Computed values

BeCdTe2 (I-42d, tetragonal) / HSE06 with spin-orbit coupling where it matters, averaged at 300 K, over all directions / mean hole mass in HSE06: 0.50 mₑ